{"compound": "polar o-phase (Pca21) ZrO2 (101) film with 8 layers of metal ions and vacuum on both sides", "system": "polarization along c, H2O adsorbed on both sides, 4 per side per 37 Å² surface cell", "method": "r2SCAN on r2SCAN+rVV10 geometries", "remark": "not checked against measurements; it may have no barrier to the lower form; some molecules are loosely bound and turn easily; sensitive to the arrangement of H; only metastable", "vacuum level at the polarization's positive face minus that at its negative face [eV]": -2.91}
{"compound": "a free-standing (111) film of 5 cation layers cut from polar orthorhombic (Pca21) Hf0.5Zr0.5O2", "system": "polar axis c, Hf and Zr in alternate planes, with 4 H2O taken up on each face per 45 Å² cell", "method": "PBEsol on r2SCAN+rVV10 geometries", "remark": "not checked against measurements; some molecules are loosely bound and turn easily; sensitive to the arrangement of H", "vacuum level at the polarization's positive face minus that at its negative face [eV]": -1.25}